DFT results

At the r2SCAN level, a neutral magnesium antisite on the indium site (next to 8 In, 3 La and 1 Mg) in trigonal La₂MgIn₉ [P3̄m1, #164] (36-atom cell) shows an average outward displacement of the defect's nearest neighbors of -0.024 Å and a maximum change in position of a host atom of 0.103 Å.

At the PBEsol level, a neutral gallium vacancy (site 1 of 2) in tetragonal manganese thiogallate [I4̄, #82] (35-atom cell) shows an average outward displacement of the defect's nearest neighbors of 0.042 Å and a maximum change in position of a host atom of 0.089 Å.

According to PBEsol, a neutral O vacancy (site 2 of 8) in ZrTi3O8 [Cm] (36-atom cell) has an average outward displacement of the defect's nearest neighbors of 0.036 Å and a maximum change in position of a host atom of 0.272 Å.

At the PBEsol level, a neutral rhodium vacancy in hexagonal RhCo [P6̄m2, #187] (under +2% of biaxial strain in the (0001) plane, 36-atom cell) shows an average outward displacement of the defect's nearest neighbors of -0.040 Å and a maximum change in position of a host atom of 0.066 Å.

According to PBE+D3(BJ), a neutral antimony antisite on the tellurium site in rhombohedral Sb₂Se₂Te [R3m, #160] (under +2% of biaxial strain in the (0001) plane, 35-atom cell) has an average outward displacement of the defect's nearest neighbors of -0.129 Å and a maximum change in position of a host atom of 0.153 Å.

According to PBE, a neutral aluminum vacancy (site 2 of 2) in beta-aluminum fluoride (24-atom cell) has an average outward displacement of the defect's nearest neighbors of -0.032 Å and a maximum change in position of a host atom of 0.369 Å.

At the PBE level, a neutral silicon vacancy (6-fold site) in trigonal NbReSi [P31m, #157] (27-atom cell) shows an average outward displacement of the defect's nearest neighbors of -0.087 Å and a maximum change in position of a host atom of 0.109 Å.

According to PBEsol, a neutral Ti vacancy (site 2 of 2) in Ti3CN2 [Immm] (30-atom cell) has an average outward displacement of the defect's nearest neighbors of 0.069 Å and a maximum change in position of a host atom of 0.084 Å.

At the PBEsol level, a neutral silicon antisite on the germanium site (site 1 of 2) in triclinic Ge₂SnSiO₈ [P1, #1] (36-atom cell) shows an average outward displacement of the defect's nearest neighbors of -0.126 Å and a maximum change in position of a host atom of 0.175 Å.

At the PBE level, a neutral C vacancy (next to 6 Ta) in TiTa2NbC4 [R3m] (32-atom cell) shows an average outward displacement of the defect's nearest neighbors of 0.034 Å and a maximum change in position of a host atom of 0.047 Å.

At the PBEsol level, a neutral tantalum vacancy (6-fold site) in hexagonal Ta₂NbN₃ [P6̄, #174] (36-atom cell) shows an average outward displacement of the defect's nearest neighbors of 0.069 Å and a maximum change in position of a host atom of 0.105 Å.

According to PBE, a neutral gallium vacancy in hexagonal gallium nitride (36-atom cell) has an average outward displacement of the defect's nearest neighbors of 0.199 Å and a maximum change in position of a host atom of 0.228 Å.

According to PBEsol, a neutral tantalum antisite on the hafnium site in trigonal HfTa₂C₃ [P3̄m1, #164] (48-atom cell) has an average outward displacement of the defect's nearest neighbors of -0.034 Å and a maximum change in position of a host atom of 0.035 Å.

At the PBEsol level, a neutral nitrogen vacancy (next to 1 Ga and 3 In) in trigonal ordered In₀.₅Ga₀.₅N [P3m1, #156] (36-atom cell) shows an average outward displacement of the defect's nearest neighbors of -0.081 Å and a maximum change in position of a host atom of 0.166 Å.

According to PBE, a neutral Hf vacancy in monoclinic HfO2 [P21/c] (24-atom cell) has an average outward displacement of the defect's nearest neighbors of 0.188 Å and a maximum change in position of a host atom of 0.329 Å.

At the PBEsol level, a neutral Ba vacancy in Li4BaP2 [I41/amd] (28-atom cell) shows an average outward displacement of the defect's nearest neighbors of 0.007 Å and a maximum change in position of a host atom of 0.287 Å.

At the r2SCAN level, a neutral sulfur vacancy in tetragonal ordered Cd₀.₅Zn₀.₅S [P4̄m2, #115] (32-atom cell) shows an average outward displacement of the defect's nearest neighbors of -0.125 Å and a maximum change in position of a host atom of 0.657 Å.

According to PBE, a neutral Cd vacancy (next to 3 Se and 1 Te) in Cd3SeTe2 [P3m1] (24-atom cell) has an average outward displacement of the defect's nearest neighbors of -0.090 Å and a maximum change in position of a host atom of 0.237 Å.

According to PBE, a neutral arsenic vacancy (site 3 of 4) in triclinic Ga₄AlPAs₄ [P1, #1] (30-atom cell) has an average outward displacement of the defect's nearest neighbors of -0.248 Å and a maximum change in position of a host atom of 0.437 Å.

According to r2SCAN, a neutral aluminum vacancy in tetragonal MoFe₂Al [I4/mmm, #139] (32-atom cell) has an average outward displacement of the defect's nearest neighbors of -0.075 Å and a maximum change in position of a host atom of 0.075 Å.

At the PBE level, a neutral lithium vacancy in hexagonal lithium iodide (under -1.2% of biaxial strain in the (0001) plane, 36-atom cell) shows an average outward displacement of the defect's nearest neighbors of -0.004 Å and a maximum change in position of a host atom of 0.054 Å.

According to r2SCAN, a neutral indium antisite on the scandium site (site 1 of 2) in monoclinic Sc₄In₃N₇ [C2/m, #12] (28-atom cell) has an average outward displacement of the defect's nearest neighbors of 0.045 Å and a maximum change in position of a host atom of 0.072 Å.

At the r2SCAN+rVV10 level, a neutral selenium vacancy in 2H-tungsten diselenide [P6₃/mmc, #194] (24-atom cell) shows an average outward displacement of the defect's nearest neighbors of -0.077 Å and a maximum change in position of a host atom of 0.093 Å.

According to PBE+D3(BJ), a neutral Pt vacancy in IrPtO4 [P-3m1] (24-atom cell) has an average outward displacement of the defect's nearest neighbors of 0.171 Å and a maximum change in position of a host atom of 0.191 Å.